DFT results

r2SCAN run on cubic WIr7 (space group Fm-3m, #225), neutral iridium-site vacancy (next to 12 Ir), calculated in a cell of 32 atoms finished: mean radial displacement of the defect's first coordination shell (positive outward) = -0.003 Å, maximum host-atom displacement = 0.004 Å
r2SCAN run on monoclinic Ti5MnRh6 (space group P2/m, #10), neutral rhodium-site vacancy (12-fold site), calculated in a cell of 24 atoms finished: mean radial displacement of the defect's first coordination shell (positive outward) = -0.038 Å, maximum host-atom displacement = 0.083 Å
r2SCAN run on rhombohedral Cd3ZnS4 (space group R3m, #160), neutral cadmium-site vacancy (site 1 of 3), calculated in a cell of 32 atoms finished: mean radial displacement of the defect's first coordination shell (positive outward) = -0.068 Å, maximum host-atom displacement = 0.117 Å
r2SCAN run on NbMo7 (space group R-3m), neutral Mo-on-Nb antisite, 32-atom cell finished: mean radial displacement of the defect's first coordination shell (positive outward) = -0.021 Å, maximum host-atom displacement = 0.024 Å
PBEsol run on rhombohedral RuMn3S6 (space group R-3, #148), neutral manganese-site vacancy (site 1 of 2), calculated in a cell of 30 atoms (remark: not the ground state) finished: mean radial displacement of the defect's first coordination shell (positive outward) = -0.075 Å, maximum host-atom displacement = 0.136 Å
PBEsol run on EuBrI (space group Pnma), neutral Br vacancy, 24-atom cell finished: mean radial displacement of the defect's first coordination shell (positive outward) = -0.008 Å, maximum host-atom displacement = 0.152 Å
r2SCAN run on K5PdO2Br (space group P4/mmm), neutral Pd-on-Br antisite, 36-atom cell finished: mean radial displacement of the defect's first coordination shell (positive outward) = -0.122 Å, maximum host-atom displacement = 0.160 Å
r2SCAN run on orthorhombic LuTaN2O (space group Pmc21, #26), neutral nitrogen-site vacancy (site 2 of 3), calculated in a cell of 40 atoms finished: mean radial displacement of the defect's first coordination shell (positive outward) = 0.024 Å, maximum host-atom displacement = 0.125 Å
r²SCAN+D3(BJ) run on trigonal TaPt2SSe5 (space group P3m1, #156), neutral platinum-site vacancy (next to 3 S and 3 Se), calculated in a cell of 36 atoms finished: mean radial displacement of the defect's first coordination shell (positive outward) = 0.098 Å, maximum host-atom displacement = 0.252 Å
r2SCAN run on Hf4Zr3C7 (space group R3m), neutral C vacancy (site 1 of 7), 42-atom cell finished: mean radial displacement of the defect's first coordination shell (positive outward) = 0.111 Å, maximum host-atom displacement = 0.113 Å
PBEsol run on NaTlS3 (space group Cm), neutral Tl vacancy, 30-atom cell finished: mean radial displacement of the defect's first coordination shell (positive outward) = 0.127 Å, maximum host-atom displacement = 0.396 Å
r2SCAN run on MgSc2InN (space group P4/mmm), neutral In vacancy, 30-atom cell finished: mean radial displacement of the defect's first coordination shell (positive outward) = 0.043 Å, maximum host-atom displacement = 0.057 Å
r2SCAN run on hexagonal AuCu2 (space group P63/mmc, #194), neutral copper-site vacancy (12-fold site), calculated in a cell of 36 atoms (remark: doubtful: the result may have an error that comes from the set-up or the analysis) finished: mean radial displacement of the defect's first coordination shell (positive outward) = -0.057 Å
HSE06 run on SrFeO6I (space group P312), neutral O vacancy, 27-atom cell (remark: not the ground state; doubtful: two programs disagree under PBEsol) finished: mean radial displacement of the defect's first coordination shell (positive outward) = 0.096 Å, maximum host-atom displacement = 0.344 Å
r2SCAN run on orthorhombic ScTi3 (space group Pmmn, #59), neutral titanium-site vacancy (site 1 of 2), calculated in a cell of 32 atoms finished: mean radial displacement of the defect's first coordination shell (positive outward) = 0.017 Å, maximum host-atom displacement = 0.108 Å
r2SCAN run on cubic NaBaIrH6 (space group F-43m, #216), neutral sodium antisite on the iridium site, calculated in a cell of 72 atoms finished: mean radial displacement of the defect's first coordination shell (positive outward) = 0.413 Å, maximum host-atom displacement = 0.413 Å
r2SCAN run on trigonal CrCdO6I (space group P312, #149), neutral oxygen-site vacancy, calculated in a cell of 27 atoms (remark: not the ground state) finished: mean radial displacement of the defect's first coordination shell (positive outward) = 0.005 Å, maximum host-atom displacement = 0.222 Å
r2SCAN run on orthorhombic Mg5AuZn2 (space group Fmmm, #69), neutral magnesium-site vacancy (6-fold site), calculated in a cell of 32 atoms finished: mean radial displacement of the defect's first coordination shell (positive outward) = -0.536 Å, maximum host-atom displacement = 2.727 Å
r2SCAN run on rhombohedral Sn3Si5Ge8 (space group R3m, #160), neutral germanium-site vacancy (site 8 of 8), calculated in a cell of 48 atoms finished: mean radial displacement of the defect's first coordination shell (positive outward) = -0.406 Å, maximum host-atom displacement = 0.494 Å
r2SCAN run on monoclinic VTaO4 (space group C2/m, #12), neutral tantalum antisite on the vanadium site, calculated in a cell of 36 atoms finished: mean radial displacement of the defect's first coordination shell (positive outward) = -0.037 Å, maximum host-atom displacement = 0.117 Å
r2SCAN run on trigonal Ba3NbCr2O9 (space group P-3m1, #164), neutral chromium-site vacancy, calculated in a cell of 30 atoms finished: mean radial displacement of the defect's first coordination shell (positive outward) = 0.213 Å, maximum host-atom displacement = 0.315 Å
r2SCAN run on orthorhombic HgZn2S3 (space group Pmm2, #25), neutral zinc-site vacancy (site 1 of 3), calculated in a cell of 48 atoms finished: mean radial displacement of the defect's first coordination shell (positive outward) = -0.114 Å, maximum host-atom displacement = 0.149 Å
r2SCAN run on trigonal Ba2H3I (space group P-3m1, #164), neutral barium-site vacancy, calculated in a cell of 24 atoms finished: mean radial displacement of the defect's first coordination shell (positive outward) = 0.948 Å, maximum host-atom displacement = 1.479 Å
r2SCAN run on hexagonal Hf5NiSb3 (space group P63/mcm, #193), neutral nickel-site vacancy, calculated in a cell of 36 atoms finished: mean radial displacement of the defect's first coordination shell (positive outward) = -0.032 Å, maximum host-atom displacement = 0.138 Å
r2SCAN run on rhombohedral SrPtAuIn (space group R3m, #160), neutral platinum-site vacancy, calculated in a cell of 32 atoms finished: mean radial displacement of the defect's first coordination shell (positive outward) = -0.004 Å, maximum host-atom displacement = 0.109 Å
r2SCAN run on Pd6InSb (space group P4/mmm), neutral Pd vacancy (site 2 of 2), 32-atom cell finished: mean radial displacement of the defect's first coordination shell (positive outward) = -0.035 Å, maximum host-atom displacement = 0.123 Å
r2SCAN run on trigonal BaCa3Al8 (space group P3m1, #156), neutral calcium-site vacancy (next to 12 Al and 4 Ca), calculated in a cell of 36 atoms finished: mean radial displacement of the defect's first coordination shell (positive outward) = -0.025 Å, maximum host-atom displacement = 0.336 Å
r2SCAN run on trigonal Sr6RhGa2 (space group P31m, #157), neutral gallium-site vacancy, calculated in a cell of 27 atoms finished: mean radial displacement of the defect's first coordination shell (positive outward) = 0.102 Å, maximum host-atom displacement = 0.210 Å
r2SCAN run on monoclinic Ag7Cu2 (space group C2/m, #12), neutral silver-site vacancy (site 4 of 4), calculated in a cell of 27 atoms finished: mean radial displacement of the defect's first coordination shell (positive outward) = -0.043 Å, maximum host-atom displacement = 0.098 Å
r2SCAN run on tetragonal Ba2MnPt3Sn4 (space group P-4m2, #115), neutral tin-site vacancy (site 2 of 3), calculated in a cell of 30 atoms finished: mean radial displacement of the defect's first coordination shell (positive outward) = 0.129 Å, maximum host-atom displacement = 0.180 Å
r2SCAN run on tetragonal SrCaTi2O6 (space group I-42m, #121), neutral calcium-site vacancy, calculated in a cell of 40 atoms finished: mean radial displacement of the defect's first coordination shell (positive outward) = 0.181 Å, maximum host-atom displacement = 0.233 Å
r2SCAN run on rhombohedral Y8SbAs3Te4 (space group R-3m, #166), neutral yttrium-site vacancy (next to 3 As and 3 Te), calculated in a cell of 32 atoms finished: mean radial displacement of the defect's first coordination shell (positive outward) = 0.024 Å, maximum host-atom displacement = 0.087 Å